formula  space group  functional  formation energy per atom [eV atom⁻¹]
PbGeSn$_2$S$_3$Se  Pm  PET-OMAD-S (machine-learned potential)  -0.41
Ca$_3$Ag  P-6m2  GGA-PBEsol  -0.06
MnZnSe$_2$  P-4m2  rVV10  -0.41
Sr$_2$GeO$_4$  Ama2  r2SCAN+D3(BJ)-ATM  -2.73